{"compound": "RaBe2AsP", "space_group": "Cmcm", "method": "hybrid DFT (HSE06)", "formation energy [eV/atom]": -0.72}
{"compound": "Na2PbSb2 (sodium lead antimonide)", "space_group": "Ibam, no. 72", "method": "hybrid DFT (HSE06)", "formation energy [eV/atom]": -0.18}
{"compound": "BaCu2", "space_group": "Fd-3m", "method": "hybrid DFT (HSE06)", "remark": "doubtful: it includes the strain energy of another functional's geometry", "formation energy [eV/atom]": 0.15}
{"compound": "Cs2AuH5 (cesium gold hydride)", "space_group": "I4mm, no. 107", "method": "DFT (PBEsol)", "formation energy [eV/atom]": -0.21}
{"compound": "H5NF2", "space_group": "Imm2", "method": "rVV10", "formation energy [eV/atom]": -1.12, "measured": "H5NF2 (solid, Pmna): formation enthalpy -191.9 kcal/mol (single crystal, 298 K)"}
{"compound": "MgPtPdSi (magnesium platinum palladium silicide)", "space_group": "F-43m, no. 216", "method": "DFT (r2SCAN)", "formation energy [eV/atom]": -0.64}
{"compound": "CdPb4S5 (cadmium lead sulfide)", "space_group": "Immm, no. 71", "method": "PET-OMAD-S (machine-learned potential)", "formation energy [eV/atom]": -0.54}
{"compound": "ZnAl2SeTe3", "space_group": "P1", "method": "PET-MAD-S 1.6+D3(BJ) (machine-learned potential)", "formation energy [eV/atom]": -0.66}
{"compound": "Sn5SiC6", "space_group": "Cm, no. 8", "method": "hybrid DFT (HSE06)", "formation energy [eV/atom]": 0.89}
{"compound": "Ag2SnSTeSe", "space_group": "Cc, no. 9", "method": "TPSS", "remark": "doubtful: it includes the strain energy of another functional's geometry", "formation energy [eV/atom]": -0.13}
{"compound": "Mg-Zr-Ir-Ni compound MgZrIrNi", "space_group": "F-43m, no. 216", "method": "DFT (PBEsol)", "formation energy [eV/atom]": -0.54}
{"compound": "Sr4Ir2Pt2C3N", "space_group": "Fmmm, no. 69", "method": "MACE-MPA-0 (machine-learned potential)", "formation energy [eV/atom]": -0.31}
{"compound": "Pt-Pd-Al compound Pt2PdAl", "space_group": "Fmmm, no. 69", "method": "optB88-vdW", "formation energy [eV/atom]": -0.69}
{"compound": "Hf-Ti-Zr-Ag compound Hf2TiZr6Ag3", "space_group": "Cmmm, no. 65", "method": "DFT (PBEsol)", "formation energy [eV/atom]": -0.09}
{"compound": "Mg4CoNiO6 (magnesium cobalt nickel oxide)", "space_group": "C2/m, no. 12", "method": "DFT (r2SCAN)", "formation energy [eV/atom]": -2.35}
{"compound": "W-Pb compound W5Pb", "space_group": "Cmmm, no. 65", "method": "DFT (LDA)", "remark": "doubtful: it includes the strain energy of another functional's geometry", "formation energy [eV/atom]": 0.54}
{"compound": "ScAsO4", "space_group": "I41/a, no. 88", "method": "DFT (PBEsol)", "formation energy [eV/atom]": -2.32}
{"compound": "Hf2AlSiGe", "space_group": "Imm2, no. 44", "method": "BLYP", "formation energy [eV/atom]": -0.39}
{"compound": "TaWV2S8 (tantalum tungsten vanadium sulfide)", "space_group": "P3m1, no. 156", "method": "r2SCAN+rVV10", "remark": "doubtful: it includes the strain energy of another functional's geometry", "formation energy [eV/atom]": -1.10}
{"compound": "In4SiGeS2Te4", "space_group": "Amm2, no. 38", "method": "r2SCAN-L", "remark": "doubtful: it includes the strain energy of another functional's geometry", "formation energy [eV/atom]": -0.21}
{"compound": "CuAgSb (copper silver antimonide)", "space_group": "P4/nmm, no. 129", "method": "DFT (PBEsol)", "formation energy [eV/atom]": 0.07}
{"compound": "NaScS2O8", "space_group": "P-3m1, no. 164", "method": "SevenNet-0 (machine-learned potential)", "formation energy [eV/atom]": -2.03}
{"compound": "La-Cu-In compound LaCu4In2", "space_group": "I4/mmm, no. 139", "method": "vdW-DF2", "formation energy [eV/atom]": -0.15}
{"compound": "Cu-Ga compound Cu2Ga3", "space_group": "P-3m1, no. 164", "method": "hybrid DFT (HSE06)", "formation energy [eV/atom]": -0.06}
{"compound": "MgHgO2", "space_group": "R-3m", "method": "WC", "formation energy [eV/atom]": -1.64}
{"compound": "NaLiCdTiO4", "space_group": "I-4, no. 82", "method": "SevenNet-l3i5+D3(BJ) (machine-learned potential)", "formation energy [eV/atom]": -2.17}
{"compound": "LaZrPO6", "space_group": "P312, no. 149", "method": "RPA@r2SCAN", "formation energy [eV/atom]": -3.01}
{"compound": "CsRbIn2I4 (cesium rubidium indium iodide)", "space_group": "C2, no. 5", "method": "PET-OMat-S (machine-learned potential)", "formation energy [eV/atom]": -1.10}
{"compound": "Sc2PAs", "space_group": "R-3m", "method": "DFT (LDA)", "formation energy [eV/atom]": -1.53}
{"compound": "MgCdBe4Te6 (magnesium cadmium beryllium telluride)", "space_group": "P3m1, no. 156", "method": "optB88-vdW", "remark": "doubtful: it includes the strain energy of another functional's geometry", "formation energy [eV/atom]": -0.44}
{"compound": "TlClBr2", "space_group": "P1, no. 1", "method": "DFT (LDA)", "remark": "doubtful: it includes the strain energy of another functional's geometry", "formation energy [eV/atom]": -0.85}
{"compound": "Zr-Pt-Pd-Zn compound ZrPtPdZn", "space_group": "F-43m, no. 216", "method": "DFT (PBEsol)", "formation energy [eV/atom]": -0.77}